r²SCAN gives Cs2UO4 [I4/mmm] (+1.5% biaxial strain in the (001) plane) (remark: without LO-TO splitting) an ω_max(Γ) of 683 cm-1.

SCAN gives AlBPSb [Pm, monoclinic] (remark: doubtful: the k-mesh, or the interpolation on it, may be too coarse) a density of electronic states g(E) within roughly 0.2 eV on either side of the Fermi level of 0.092 states/eV per atom.

r²SCAN gives CsCl-type CoFe (+4.5% biaxial (110) strain at constant perpendicular cell length) an average in-plane stress (tensile positive) of 17.18 GPa.

PET-OMat-S (machine-learned potential) gives Fe2Ga5InTi8 [I4/mmm, tetragonal] (remark: doubtful: the cell is unstable against strain in DFT) an elastic stiffness c44 of 53.99 GPa, a Voigt-Reuss-Hill Poisson ratio ν_VRH of 0.334, a polycrystalline longitudinal elastic wave velocity vl of 5.283 km/s, a transverse elastic wave velocity in the polycrystal of 2.640 km/s and a θD from elastic constants of 352.9 K.

WC predicts that AgAuCu3In [P3m1] has a density of electronic states g(E) within roughly 0.2 eV on either side of the Fermi level of 0.288 states/eV per atom.

rVV10 gives CF2Sc2 [P-3m1, trigonal] a computed lowest direct band-gap energy E_dir of 1.383 eV.

BEEF-vdW predicts that Co2InY2 [Immm, orthorhombic] has a net magnetization of 0.15 μB/atom.

HSE06 gives Al4CoNi2Pt [P4mm, tetragonal] a computed Eg of 0.00 eV.